First-principles data

1. Ca3ZnO4 [R-3c, #167]: DFT (r2SCAN) aa component of the lattice thermal conductivity tensor at 300 K (BTE with r2SCAN force constants) 1.76 W/(m K), r2SCAN lattice thermal conductivity κL in the b direction at 300 K from the phonon Boltzmann equation 1.76 W/(m K), c-axis lattice thermal conductivity at 300 K from the Boltzmann transport equation with r2SCAN 2.34 W/(m K), phonon mean free path at 50% cumulative lattice thermal conductivity at 300 K (BTE, r2SCAN) 1.6 nm, isotopically pure average lattice thermal conductivity at 300 K (r2SCAN, BTE) 1.96 W/(m K), r2SCAN BTE 4ph share of heat-carrying phonon scattering at T = 300 K 17.5 %
2. Re7B3 [P63mc, #186]: DFT (r2SCAN) magnetic moment 0.00 μB per atom
3. LaCdO [P4/nmm]: DFT (r2SCAN) mass density 6.32 g/cm³, signed distance to the hull of all other phases (positive above) 31 meV per atom, atomisation energy per atom 4.80 eV per atom, DOS at EF 0.35 per eV per atom
4. CsTlPb [Cm, #8]: DFT (r2SCAN) ρλ 37.4 10⁻¹⁶ Ω m², ρλ figure of merit along the optimum axis 13.1 10⁻¹⁶ Ω m², resistivity × electron MFP, worst axis 869.7 10⁻¹⁶ Ω m², current spin polarisation (positive for majority spin) 0.00 %
5. YCu2Te3 [C2/m]: DFT (r2SCAN) shear modulus G 13 GPa, E 35 GPa
6. CaPr2Si2 [P4/mbm]: DFT (r2SCAN) bulk modulus B0 63 GPa
7. Sr2Au9Zn3 (021) surface [C222, #21]: r²SCAN+rVV10 surface formation energy 1.06 J/m2
8. BiInSe3 [R3m, #160]: AMSET (on HSE06's bands) electron mobility in the photodiode 63.6 cm²/Vs, photodiode hole mobility μh 45.3 cm²/Vs
9. SrPd3Zn2 (21-31) surface [P6/mmm, #191]: DFT (r2SCAN) work function Φ 3.68 eV
10. LaY3Pt3Ag [Pmm2, #25]: r²SCAN, with independent particles k (film, λ = 248 nm) 2.09, real part of the film's complex refractive index at 248 nm 1.81
11. CdZn3S4 [Pmn21]: r²SCAN's bands fitted to HSE06's (with spin-orbit coupling) SOC-included HSE06 gap of the input bands 2.94 eV
12. Sr2ZnS3 (111) surface [Pnma, #62]: DFT (r2SCAN) surface formation energy 0.65 J/m2